Simulation summary

formula & symmetry & method & bulk modulus [GPa] \\
\hline
Cr1 Hf4 W1 & P4/mmm & PBEsol & 131 \\
Al1 As3 Ga2 In2 P2 & Cm & MACE-MPA-0+D3(BJ) (machine-learned potential) & 75 \\
Sc1 W4 Zr1 & F-43m & PET-OMAD-S (machine-learned potential) & 199 \\
HfWAu8 & Cmmm & PBEsol & 181 \\
Ge2 O3 S1 & P21 & SevenNet-0 (machine-learned potential) & 22 \\
Al9 Cu1 Ti2 & P-3m1 & PBEsol & 108 \\
Au1 Mo1 Ti2 & Fm-3m & HSE06 & 186 \\
Ti2NbPt & Fm-3m & HSE06 & 188 \\